Simulation summary

DFT (LDA) run on AuSn4 (Ccce) finished: longest Au bond length in the first coordination shell = 2.867 Å
DFT-PBEsol run on CuIn4AuSn4 (C2), +0.75% isotropic strain within the (001) plane finished: longest Au bond length in the first coordination shell = 2.909 Å, out-of-plane strain normal to (001) = -0.647 %
DFT-PBEsol run on La2PtAuAl6 (Cm), P = 2 GPa finished: longest Au bond length in the first coordination shell = 2.546 Å, volume change = -1.995 %
DFT-PBE run on Au3PdSn4 (P2/m), +1% uniaxial deformation along [100] finished: longest Au bond length in the first coordination shell = 2.975 Å, ⟨ε⊥⟩ = -0.331 %
DFT (LDA) run on AuInSn (Cm), +3% isotropic strain within the (001) plane finished: longest Au bond length in the first coordination shell = 2.926 Å, out-of-plane strain normal to (001) = -3.352 %
DFT-r2SCAN run on Pd3Au3Sn2 (Pmm2) finished: longest Au bond length in the first coordination shell = 3.056 Å
DFT-PBEsol run on AgAu2 (Immm) finished: longest Au bond length in the first coordination shell = 2.886 Å
DFT-PBEsol run on PdAuSn8 (C222), -1.6% uniaxial deformation along [010] finished: longest Au bond length in the first coordination shell = 2.902 Å, ⟨ε⊥⟩ = 0.524 %
DFT-PBE run on NiAuSn8 (C222), +1.5% uniaxial strain along [001] finished: longest Au bond length in the first coordination shell = 2.956 Å, ⟨ε⊥⟩ = -0.307 %
DFT-PBE run on LiAuS (Fddd), +3% isotropic strain within the (100) plane finished: longest Au bond length in the first coordination shell = 2.337 Å, out-of-plane strain normal to (100) = -3.038 %
DFT-r2SCAN run on PdAu4Cu3Sn4 (C2/m), at 1.5 GPa finished: longest Au bond length in the first coordination shell = 2.944 Å, volume change = -1.372 %
DFT-PBEsol run on LaAu (Cmcm), P = 0.5 GPa finished: longest Au bond length in the first coordination shell = 3.192 Å, volume change = -0.674 %
DFT-PBE run on AuCuSn2 (Pmma), -3% uniaxial deformation along [010] finished: longest Au bond length in the first coordination shell = 2.960 Å, ⟨ε⊥⟩ = 1.113 %
DFT-PBEsol run on AuSbSSe (Amm2) finished: longest Au bond length in the first coordination shell = 2.696 Å
rev-vdW-DF2 run on AuBiH4 (Cmmm) finished: longest Au bond length in the first coordination shell = 1.937 Å
DFT-PBEsol run on Au2AgSn (Amm2) finished: longest Au bond length in the first coordination shell = 3.079 Å
DFT-PBEsol run on La2IrAuSi2 (Imm2), +1.5% uniaxial strain along [100] finished: longest Au bond length in the first coordination shell = 2.495 Å, ⟨ε⊥⟩ = -0.457 %
DFT-PBE run on CuFeCoAu (Pmm2), +0.8% isotropic strain within the (001) plane finished: longest Au bond length in the first coordination shell = 3.050 Å, out-of-plane strain normal to (001) = -1.440 %
DFT-PBEsol run on Au4Pb2P3Sb (Cm), +1% uniaxial deformation along [100] finished: longest Au bond length in the first coordination shell = 2.917 Å, ⟨ε⊥⟩ = -0.315 %
DFT-PBEsol run on CoAuCu2Sn4 (P2/m), -3% isotropic strain within the (001) plane finished: longest Au bond length in the first coordination shell = 2.775 Å, out-of-plane strain normal to (001) = 3.662 %
DFT-PBE run on CsAuAgCl3 (Ama2), +2.4% biaxial strain in the (001) plane finished: longest Au bond length in the first coordination shell = 2.329 Å, out-of-plane strain normal to (001) = -0.462 %
DFT-PBE run on Au2In (Amm2), -3% biaxial strain in the (001) plane finished: longest Au bond length in the first coordination shell = 3.485 Å, out-of-plane strain normal to (001) = 5.765 %
DFT-r2SCAN run on Au3Ag4In5 (Cm), -1.5% isotropic strain within the (010) plane finished: longest Au bond length in the first coordination shell = 3.044 Å, out-of-plane strain normal to (010) = 1.230 %
DFT-PBE run on Au3Ag3Sn2 (Amm2), -1.2% isotropic strain within the (001) plane finished: longest Au bond length in the first coordination shell = 3.079 Å, out-of-plane strain normal to (001) = 1.528 %
DFT (LDA) run on Ir2Au2Ga3Al3 (Pm), -1.6% uniaxial deformation along [001] finished: longest Au bond length in the first coordination shell = 3.084 Å, ⟨ε⊥⟩ = 0.487 %
DFT-PBEsol run on Au4InBi (R3) (remark: doubtful) finished: longest Au bond length in the first coordination shell = 3.612 Å
DFT-PBEsol run on AuAgGa4 (Pmn21) finished: longest Au bond length in the first coordination shell = 2.896 Å
DFT-PBEsol run on PdAuAg2 (Pmm2), -2% isotropic strain within the (001) plane finished: longest Au bond length in the first coordination shell = 2.851 Å, out-of-plane strain normal to (001) = 2.220 %
DFT-PBEsol run on AuCu3Sn4 (P2/m), +1% isotropic strain within the (001) plane finished: longest Au bond length in the first coordination shell = 2.816 Å, out-of-plane strain normal to (001) = -1.282 %
DFT-PBE run on CoAuGe2 (Pmn21), -4.5% uniaxial deformation along [100] finished: longest Au bond length in the first coordination shell = 3.221 Å, ⟨ε⊥⟩ = 2.051 %
DFT-PBEsol run on AgAuO (Cmme), +1.6% uniaxial strain along [100] finished: longest Au bond length in the first coordination shell = 1.996 Å, ⟨ε⊥⟩ = -0.670 %
DFT-PBEsol run on LiLa4AuO8 (Cmmm), +4.5% uniaxial strain along [001] finished: longest Au bond length in the first coordination shell = 2.022 Å, ⟨ε⊥⟩ = -0.907 %